Calculated properties

lonsdaleite Si
functional: r2SCAN+rVV10
bulk modulus: 98 GPa
measured: Si (Fd-3m): bulk modulus = 97.9 GPa (298 K, adiabatic, Voigt-Reuss-Hill average)

BiSbTe₃ (No. 160)
functional: PET-OMAD-S+D3(BJ) (machine-learned potential)
bulk modulus: 44 GPa